compound	space group	system	theory	remark	result
rhombohedral Ba2BiBr	R-3m	-2% biaxial strain in the (0001) plane	DD-RSH-CAM	-	calculated E_gap 1.48 eV
orthorhombic Hf2Pt3	Cmcm	-	r2SCAN meta-GGA	-	calculated E_gap 0.00 eV
orthorhombic BaEr2PdO5	Immm	-	HSE06 hybrid DFT	-	electronic DOS in a window of about ±0.2 eV centered on the Fermi energy 0.062 states/eV per atom; near-E_F spin polarization 21.10 %; maximum local spin moment 2.974 μ_B
tetragonal Au2CuIn	I4/mmm	-	r2SCAN-L	doubtful: it includes the strain energy of another functional's geometry	formation energy -0.06 eV atom⁻¹
orthorhombic Ni5Ag3	Fmmm	-	DFT (PBEsol)	-	calculated E_gap 0.00 eV
CsGeF3	R3c	-	SevenNet-0 (machine-learned potential)	-	volume 23.1 Å³ per atom
trigonal PbSi9C2	P3m1	-	DFT-LDA	doubtful: it includes the strain energy of another functional's geometry	formation energy 0.74 eV atom⁻¹
orthorhombic SrMg2Ni	Cmcm	-	PET-OMat-S (machine-learned potential)	-	formation energy -0.12 eV atom⁻¹
cubic Rh7Ag	Fm-3m	-	BEEF-vdW	without LO-TO splitting	highest optical phonon frequency at Γ 239 cm^-1
rhombohedral TiTa5Ge3	R3	+1.6% biaxial strain in the (0001) plane	r2SCAN meta-GGA	-	volume 18.2 Å³ per atom
tetragonal CoAl4Ni2Cu	P4mm	-	r2SCAN meta-GGA	-	magnetic moment per atom 0.08 μB per atom
tetragonal Hf2Ni2AlAs	I-42d	+2% uniaxial strain along [001], other dimensions held	HSE06 hybrid DFT	doubtful	effective mass of electrons 0.42 m_0
trigonal Ir3Si2	P-3m1	+2% biaxial strain in the (0001) plane, other dimensions held	HSE06 hybrid DFT	-	electronic DOS in a window of about ±0.2 eV centered on the Fermi energy 0.175 states/eV per atom
orthorhombic Zr2HgAl	Amm2	-	PET-OMat-S (machine-learned potential)	-	θ_D from the mean sound velocity 301.9 K
tetragonal LaPbBi2	P4/mmm	-	PET-OMat-S (machine-learned potential)	without LO-TO splitting	highest optical phonon frequency at Γ 100 cm^-1
monoclinic C26H16Se2	P2/c	-	r2SCAN+D3(BJ)	-	volume 10.6 Å³ per atom
orthorhombic Mn4CoNi3	Fmm2	-	SevenNet-l3i5 (machine-learned potential)	-	formation energy -0.06 eV atom⁻¹
orthorhombic Si13C	Imm2	-	r2SCAN meta-GGA	-	volume 18.5 Å³ per atom
Cd3BiCl3	Pm	-	DFT (PBEsol)	-	formation energy -0.62 eV atom⁻¹
orthorhombic V2Ni3	Cmcm	-	PET-OMat-S (machine-learned potential)	without LO-TO splitting	highest optical phonon frequency at Γ 277 cm^-1
orthorhombic MgZn5O6	C222	-0.8% biaxial strain in the (010) plane	vdW-DF-cx	-	hole effective mass (harmonic mean over directions) 0.571 m_0
rhombohedral In3Se4	R-3m	at 3 GPa	HSE06+D3(BJ)	-	volume 22.8 Å³ per atom
tetragonal ZrV2N	P4/nmm	-	OFR2	-	formation energy -0.99 eV atom⁻¹
rhombohedral TiCrC	R3m	-	r2SCAN meta-GGA	-	electronic DOS in a window of about ±0.4 eV centered on the Fermi energy 0.842 states/eV per atom